1. beta-SiC, B_Si–B_C center, 3C polytype, charge +1, C3v symmetry, local vibrational mode: the 2nd highest of 2, mostly of atoms other than the defect's B and B, 2-fold degenerate, in a phonon gap: DFT (r2SCAN) (remark: its lab check passed, but had no case like this; a nearby empty level may soften the modes too much; may depend on the cell's size and k-points) harm. freq. 667 cm^-1, harmonic frequency from the reduced set of displacements used to compare functionals 670 cm^-1, vibrational frequency in the harmonic approximation with boron-10 substituted for both of the defect's boron-11 atoms 670 cm^-1
2. amorphous Si3N4 surface carrying 4.3 × 10¹⁴ NH2/cm² and 4.3 × 10¹⁴ NH/cm², gain peak (mostly the symmetric C-H stretch of CH3 bonded to Si) in the infrared difference spectrum (after less before, reacting groups only, field normal to the surface, 20 cm-1 line width) of the step N-H* + SiMe3(NMe2) → N-SiMe3* + HNMe2, 1.2 nm² cell: r2SCAN+rVV10 (remark: such values missed their lab check in r2SCAN+rVV10; one small patch, and a learned potential made the glass; the product may have lower forms) harm. freq. 3005 cm^-1
3. hydroxylated monoclinic HfO2(-111) slab carrying 2.3 bridging and 2.3 terminal OH groups per square nanometer, band of the torsion of OH bonded to Hf (mixed with the motion of the slab's own bonds; one mode per cell) at the reacting site before the step O-H* + RuCp2 → O-Ru(C5H5)* + CpH, 1.3 nm² cell: r2SCAN+rVV10 (remark: such values missed their lab check in r2SCAN+rVV10; less sure, as it couples to atoms that were held) harm. freq. 546 cm^-1
4. α-cristobalite SiO2(101) with 4.9 single silanols per nm², band of the Si-O stretch of O bonded to Hf and Si (mixed with the Hf-O stretch of O bonded to Hf and Si; motion of the slab's own bonds; one mode per cell) at the reacting site after the step O-HfCl3* + glycol → O-HfCl2(OCH2CH2OH)* + HCl (earlier: HfCl4 binds at O-H and loses Cl as HCl), 1.6 nm² cell: r2SCAN+rVV10 (remark: such values missed their lab check in r2SCAN+rVV10; the product may have lower forms) harm. freq. 1029 cm^-1
5. amorphous InGaZnO4 with 6.9 OH per nm², band of the symmetric W-F stretch of F bonded to W (one mode per cell) at the reacting site after the step O-WF5* + H2O → O-WF4(OH)* + HF (earlier: WF6 binds at O-H and loses F as HF), 1.2 nm² cell: r2SCAN+rVV10 (remark: such values missed their lab check in r2SCAN+rVV10; one small patch, and a learned potential made the glass; the product may have lower forms) harm. freq. 654 cm^-1, harmonic frequency with H replaced by D 652 cm^-1
6. bare W(110), band of the W-C stretch of CH bonded to two C and W (mixed with the skeletal bend at CH bonded to two C and two W; skeletal bend at CH bonded to two C and W; the lower in wavenumber of 2 such; one mode per cell) at the reacting site after the step aniline → NHPh* + H* (aniline dissociates at a bond to H), 1.1 nm² cell: r2SCAN+rVV10 (remark: such values missed their lab check in r2SCAN+rVV10; the product may have lower forms) harm. freq. 487 cm^-1
7. Si0.5Ge0.5(100) in which the dimer Si carries OH and the dimer Ge carries H, alternating sides along the row, loss peak (mostly the O-H stretch of OH bonded to Si) in the infrared difference spectrum (after less before, reacting groups only, field normal to the surface, 20 cm-1 line width) of the step O-H* + SiMe3(NMe2) → O-SiMe3* + HNMe2, 1.2 nm² cell: r2SCAN+rVV10 (remark: one random arrangement of the alloy; the product may have lower forms) harm. freq. 3801 cm^-1
8. (110)-oriented silicon with hydrogen surface termination outside the reaction site, band of the bend of SiH bonded to three Si (4 modes per cell) beside the reacting site before the step SiH3Cl(g) → SiH3* + Cl* (at two bonded surface atoms (bare Si and bare Si)), 1.3 nm² cell: rev-vdW-DF2 intensity-weighted ⟨ν̃_harm⟩ 606 cm^-1
9. bixbyite In2O3 [Ia-3, cubic], N_O–Al_In center, charge 0, C1 symmetry, local vibrational mode: the 3rd highest of 3, in a phonon gap: DFT (r2SCAN) (remark: its lab check passed, but had no case like this) harm. freq. 275 cm^-1, harmonic LVM frequency (defect nitrogen as ¹⁵N instead of ¹⁴N) 275 cm^-1, harmonic vibrational frequency with ¹⁸O substituted for ¹⁶O at an O site 2.01 Å from the defect Al atom 271 cm^-1
10. alpha-Al2O3, Y_Al–C_Al center, charge -1, C1 symmetry, further mode above the host's phonon bands: the 2nd highest of 2, largest on an O with 3 Al as neighbours: DFT (r2SCAN) (remark: the structure may be metastable in r2SCAN) harm. freq. 926 cm^-1
11. clean Ir(111), band of the antisymmetric Mo-O stretch of O bonded to Ir and Mo (one mode per cell) at the reacting site before the step MoO2Cl* → MoO2* + Cl* (earlier: MoO2Cl2 dissociates at its bond to Cl), 1.0 nm² cell: rev-vdW-DF2 (remark: such values missed their lab check in r2SCAN+rVV10) harm. freq. 762 cm^-1
12. wurtzite GaN [P63mc], F on N's site next to Li on Ga's site, charge 0, Cs symmetry, local vibrational mode: the 6th highest of 6, in a phonon gap: DFT (r2SCAN) (remark: its lab check passed, but had no case like this) harm. freq. 364 cm^-1, vibrational frequency in the harmonic approximation with lithium-6 rather than lithium-7 in the defect centre 385 cm^-1